First-principles data

compound & space group & method & result \\
\hline
Ti$_{4}$SiAsN$_{2}$ & P-6m2 & r²SCAN & Ti-3d N(E$_{F}$) per eV per Ti atom 0.70; Si-3p N(E$_{F}$) per eV per Si atom 0.24; As-4s N(E$_{F}$) per eV per As atom 0.015; As-4p N(E$_{F}$) per eV per As atom 0.11; N-2p N(E$_{F}$) per eV per N atom 0.055 \\
NiRh$_{14}$Ir & Amm2 & r²SCAN & Ni-3d N(E$_{F}$) per eV per Ni atom 0.98; Rh-4d N(E$_{F}$) per eV per Rh atom 1.21; Ir-5d N(E$_{F}$) per eV per Ir atom 1.02 \\
Zr$_{5}$InGa$_{2}$ & I4/mcm & r²SCAN & Zr-4d N(E$_{F}$) per eV per Zr atom 0.86; In-5s N(E$_{F}$) per eV per In atom 0.010; In-5p N(E$_{F}$) per eV per In atom 0.14; Ga-4s N(E$_{F}$) per eV per Ga atom 0.019; Ga-4p N(E$_{F}$) per eV per Ga atom 0.24 \\
ScRu$_{6}$Ge$_{6}$ & P6/mmm & r²SCAN & Sc-3d N(E$_{F}$) per eV per Sc atom 0.53; Ru-4d N(E$_{F}$) per eV per Ru atom 0.72; Ge-4s N(E$_{F}$) per eV per Ge atom 0.025; Ge-4p N(E$_{F}$) per eV per Ge atom 0.15 \\
TiS & Pnma & r²SCAN & Ti-3d N(E$_{F}$) per eV per Ti atom 0.78; S-3p N(E$_{F}$) per eV per S atom 0.045 \\
Hf$_{2}$Ni$_{4}$GaAl & P-3m1 & r²SCAN & Hf-5d N(E$_{F}$) per eV per Hf atom 0.71; Ni-3d N(E$_{F}$) per eV per Ni atom 0.36; Ga-4s N(E$_{F}$) per eV per Ga atom 0.022; Ga-4p N(E$_{F}$) per eV per Ga atom 0.55; Al-3p N(E$_{F}$) per eV per Al atom 0.59 \\
Na$_{2}$NiInO$_{4}$ & P2/m & r²SCAN+U & Ni-3d N(E$_{F}$) per eV per Ni atom 0.23; In-5s N(E$_{F}$) per eV per In atom 0.00; In-5p N(E$_{F}$) per eV per In atom 0.013; O-2p N(E$_{F}$) per eV per O atom 0.18 \\
La$_{4}$BiPS$_{2}$ & P2/m & r²SCAN+rVV10 & La-5d N(E$_{F}$) per eV per La atom 0.60; La-4f N(E$_{F}$) per eV per La atom 0.11; Bi-6s N(E$_{F}$) per eV per Bi atom 0.001; Bi-6p N(E$_{F}$) per eV per Bi atom 0.13; P-3p N(E$_{F}$) per eV per P atom 0.075; S-3p N(E$_{F}$) per eV per S atom 0.050 \\
Rb$_{2}$TlPuSe$_{4}$ & P2/m & r²SCAN+rVV10 & Tl-6s N(E$_{F}$) per eV per Tl atom 0.39; Tl-6p N(E$_{F}$) per eV per Tl atom 0.017; Pu-6d N(E$_{F}$) per eV per Pu atom 0.14; Pu-5f N(E$_{F}$) per eV per Pu atom 1.03; Se-4p N(E$_{F}$) per eV per Se atom 0.17 \\
Nb6RuPt & Pm-3 & r²SCAN & Nb-4d N(E$_{F}$) per eV per Nb atom 0.59; Ru-4d N(E$_{F}$) per eV per Ru atom 0.25; Pt-5d N(E$_{F}$) per eV per Pt atom 0.40 \\
Y$_{2}$ZnAl & Fm-3m & r²SCAN & Y-4d N(E$_{F}$) per eV per Y atom 0.91; Zn-3d N(E$_{F}$) per eV per Zn atom 0.013; Al-3p N(E$_{F}$) per eV per Al atom 0.085 \\
Ni6CuZn & P-6m2 & r²SCAN & Ni-3d N(E$_{F}$) per eV per Ni atom 0.74; Cu-3d N(E$_{F}$) per eV per Cu atom 0.22; Zn-3d N(E$_{F}$) per eV per Zn atom 0.014 \\